When Ni₄GeSi₃ (#4) (-4.5% isotropic strain within the (001) plane) is calculated with SCAN, the average DOS within approximately ±0.4 eV of the Fermi level is 0.251 states/eV per atom. We ran DFT (PBEsol) on Pb3Si3C4Ge2 (P3m1) (at 20 GPa) and found that its average DOS within approximately ±0.4 eV of the Fermi level is 0.171 states/eV per atom. We ran r2SCAN meta-GGA on CGeSi10 (Cm) and found that its average DOS within approximately ±0.4 eV of the Fermi level is 0.056 states/eV per atom. When AlB5P6 (Amm2) (at 4 GPa) is calculated with GFN1-xTB (tight binding), the average DOS within approximately ±0.4 eV of the Fermi level is 0.102 states/eV per atom. When Al₁₀WNb (#149) (+1.5% isotropic strain within the (0001) plane) is calculated with DFT (PBEsol) (remark: doubtful), the average DOS within approximately ±0.4 eV of the Fermi level is 0.313 states/eV per atom. When Al₅InN₅As (#156) is calculated with r2SCAN meta-GGA, the average DOS within approximately ±0.4 eV of the Fermi level is 0.089 states/eV per atom. We ran DFT (PBE) on TiVNbHfO₈ (#47) and found that its average DOS within approximately ±0.4 eV of the Fermi level is 0.381 states/eV per atom, its DOS spin polarization near E_F is 70.51 % and its maximum spin magnetic moment on a single atom is 1.464 μ_B. We ran DFT (PBEsol) on Si₂GeSn (#8) (-0.5% uniaxial strain parallel to [100]) and found that its average DOS within approximately ±0.4 eV of the Fermi level is 0.119 states/eV per atom, its energy relative to the unstrained structure is 0.178 meV atom⁻¹ and its applied uniaxial stress (σ > 0 for tension) is -0.417 GPa.